When orthorhombic NiPdSi2 (space group Pmc21) is calculated with DFT (r2SCAN), the enthalpy of formation is -0.48 eV per atom. When LiLa(CO3)2 (space group C2/c) is calculated with DFT (r2SCAN), the enthalpy of formation is -2.35 eV per atom.